First-principles data

Q: What does r2SCAN give for the (11-20) surface of YSc2N [R-3m] (9.7 Å film)?
A: The work function Φ is 3.1 eV.

Task: estimate the mBEEF result for a (101̄1) thin film of VB₂ (t ≈ 8 Å, outermost V atoms replaced with Ta).
Answer: work function Φ 4.4 eV

Task: estimate the r2SCAN result for the (110) surface plane of cubic AlY [Pm3̄m, cubic] (film 10.1 angstroms in thickness).
Answer: work function Φ 3.3 eV

Q: What does r2SCAN give for a (110) film of GdPdBi (about 12 Å thick, with Y for the outermost Gd)?
A: The work function Φ is 3.7 eV.

Task: estimate the HSE12 result for the (001) surface of MgHfSb [P4/nmm] (22.0 Å film).
Answer: work function Φ 3.9 eV

Task: estimate the HSE06+D3(BJ) result for a two-dimensional crystal of orthorhombic Cu₂Te [Cmcm, orthorhombic] (thickness of 2 layers).
Answer: work function Φ 4.7 eV

Task: estimate the r2SCAN result for a (001) thin film of TaRh (thickness ≈ 11 Å, indexed as {0001} in the underlying hexagonal cell) (remark: doubtful: this method may have relaxed the cell to another structure than the given one).
Answer: work function Φ 4.5 eV

Task: estimate the HSE12s result for the (100) surface plane of tetragonal Ti₃CN₂ [P4/nmm, tetragonal] (film 9.0 angstroms in thickness).
Answer: work function Φ 3.3 eV